With HSE06 hybrid DFT, we obtain for the Ti-H pair (Ti(Mg)–H(i)) in MgO [No. 225] (charge -1, spin 1, about C3v symmetry, nucleus: Mg with 1 H at 1.79 Å and 6 O at 2.12 to 2.24 Å, 2.84 Å from the atom with the most spin, mean of 3 alike) a ²⁵Mg nuclear quadrupole coupling constant of -5.74 MHz, an EFG asymmetry parameter η of 0.12, a net spin within the atom's Voronoi cell of 0.011 electrons, a net p-electron spin within the atom's projector augmented-wave sphere of 0.001 electrons and a d-projected spin magnetization within the atom's PAW sphere of 0.001 electrons.
Calculations on the B-Mg pair (B(Al)–Mg(Al)) in wurtzite AlN [No. 186] (charge +1, spin 1, about Cs symmetry, nucleus: Mg with 4 N at 1.99 to 2.35 Å, part of the defect, 2.88 Å from the atom with the most spin) with DD-PBE0 on HSE06 geometries yield a ²⁵Mg nuclear quadrupole coupling constant of 23.2 MHz and a net spin within the atom's Voronoi cell of 0.021 electrons.